Simulation summary

[GGA-PBEsol] MgLa2MnO6 [R-3, No. 148], (11-20) surface plane, film thickness 5.5 Å: ionization potential (IP) = 5.30 eV
[r²SCAN] ZnCd4Se5 [I-4, No. 82]: E_onset (α = 10 μm⁻¹) = 2.800 eV, reflectance at 589 nm = 21.68 %, index of refraction n for 589 nm light = 2.709, imaginary refractive index (589 nm) = 0.279, index of refraction n for 193 nm light = 1.791, imaginary refractive index (193 nm) = 1.737
[GGA-PBEsol] Rb2LiSb [Cmcm, No. 63]: median optical excitation energy = 2.643 eV
[MACE-MPA-0 (machine-learned potential)] Ni2Sn [P6_3/mmc, No. 194]: bulk modulus B_0 = 151 GPa
[r2SCAN+D3(BJ)] Ta4WSe10 [Cm, No. 8], sheet, 2 monolayers: average nearest-neighbor distance = 2.569 angstrom, geometric thickness (center to center of the outermost atoms) = 9.881 angstrom, average spacing between adjacent layers = 6.456 angstrom
[r²SCAN] zinc-blende BP [F-43m]: lattice constant a = 4.537 angstrom [observed: a = 4.54 Å (300 K)]
[revTPSS] HfNb2Ir9 [P-3m1, No. 164] (remark: doubtful: it includes the strain energy of another functional's geometry): ΔE_mix vs. Pm-3m NbIr3 and Pm-3m HfIr3 = -14.76 meV/atom
[HISS] Al5PSb4 [R3m, No. 160], (11-20) surface plane, film thickness 4.3 Å: calculated minimum direct band gap = 2.564 eV
[v2-sregTM] Ba2Pd3AgIn4 [C222], neutral Pd vacancy (4-fold site), 30-atom cell: electronic DOS in a window of about ±0.4 eV centered on the Fermi energy = 0.626 states/eV per atom
[r2SCAN+D3(BJ)+SOC] Ir7Rh2 [P-31m, No. 162], (11-20) surface plane, film thickness 4.7 Å: calculated energy band gap = 0.00 eV
[HSE] Sr6MgAg [I4/mmm, No. 139], (1 0 0) surface plane, film thickness 14.3 Å: electronic DOS in a window of about ±0.2 eV centered on the Fermi energy = 1.002 states/eV per atom
[HSE12] BaB2GeO6 [R-3, No. 148]: bulk modulus B_0 = 125 GPa
[BEEF-vdW] SbTe [P-3m1], Pd substituting for Sb (site 2 of 3), 1 in 24: highest spin moment of any atom = 0.279 μ_B
[r²SCAN] CsAuSe3 [C2/c], (110) surface, 11.0 Å film: E_vac − E_CBM = 3.60 eV
[GGA-PBEsol] cadmium(II) telluride [C2, No. 5]: lattice constant a = 7.835 angstrom, b lattice parameter = 4.524 angstrom, cell parameter along the c axis = 10.26 angstrom, volumetric mass density = 6.574 g cm⁻³, average nearest-neighbor distance = 2.833 angstrom, average distance between Te and its 4 nearest neighbours = 2.836 angstrom [observed: CdTe (F-43m): density = 5.86 g/cm³ (300 K)]
[HSE] Ag2AlF5 [Immm], (100) surface, 9.2 Å film: E_vac − E_CBM = 3.86 eV